DFT results

## intermetallic Ru2AgCu5 (space group P3m1, trigonal)
DFT (PBEsol) results
V/N: 13 A^3/atom

## intermetallic TiNi4Au (space group F-43m, cubic)
MACE-MPA-0 (machine-learned potential) results
longitudinal wave velocity of the polycrystalline aggregate: 5.367 km s⁻¹
transverse acoustic velocity vT in polycrystalline form: 2.736 km s⁻¹
θD from elastic constants: 390.7 K

## WPd8 (space group I4/mmm)
MACE-MPA-0 (machine-learned potential) results
elastic stiffness constant C44: 94.50 GPa
Poisson's ratio (Voigt–Reuss–Hill average): 0.332
longitudinal wave velocity of the polycrystalline aggregate: 4.676 km s⁻¹
transverse acoustic velocity vT in polycrystalline form: 2.344 km s⁻¹
θD from elastic constants: 314.9 K

## barium scandium cobalt oxide (BaScCoO6) (space group P312, trigonal)
DFT (PBEsol) results
V/N: 15 A^3/atom

## Co6PtNi (space group C2/m)
DFT (PBEsol) results
K0: 242 GPa

## Sn6In6P2N (space group C2/m, monoclinic), in the unit cell of Ti6In6P2N
r2SCAN meta-GGA results
N(E) within ~0.4 eV of EF: 0.332 states/eV per atom

## Sn3Si2 (space group R-3m), +2% biaxial strain in the (0001) plane
SCAN results
N(E) within ~0.2 eV of EF: 0.033 states/eV per atom

## mercury germanide (Hg8Ge) (space group I4/mmm, tetragonal)
r2SCAN meta-GGA results
heat of formation: 0.1 eV atom⁻¹

## magnesium scandium oxide (Mg2Sc6O) (space group Fm-3m, cubic), 6 GPa
DFT (PBEsol) results
N(E) within ~0.2 eV of EF: 1.007 states/eV per atom

## NaHgPS4 (space group I-4, tetragonal)
DFT (PBEsol) results
harmonic average of the effective mass of holes over crystal directions: 1.458 m_e

## krypton (space group P6_3/mmc, hexagonal), 2 GPa
CHGNet 0.3.0+D3(BJ) (machine-learned potential) results
V/N: 31 A^3/atom

## La4BiSe2S (space group Fmmm, orthorhombic)
DFT (PBEsol) results
heat of formation: -1.8 eV atom⁻¹

## HfZn3Ga3 (space group R-3m), -1.5% biaxial strain in the (0001) plane
PET-MAD-S 1.6 (machine-learned potential) results
E_strained − E_unstrained: 5.324 meV atom⁻¹
average in-plane stress (tensile positive): -3.307 GPa

## hafnium zirconium selenide (HfZr3Se12) (space group Cm, monoclinic), uniaxial [010] strain of +1.5%
r²SCAN+D3(BJ) results
V/N: 24 A^3/atom

## intermetallic Pd2CuSn (space group Fm-3m, cubic), 4 GPa
OFR2 results
computed VBM–CBM gap: 0.0 eV

## cesium rubidium mercury antimonide (Cs2Rb2HgSb2) (space group R-3m, rhombohedral)
r2SCAN meta-GGA results
V/N: 53 A^3/atom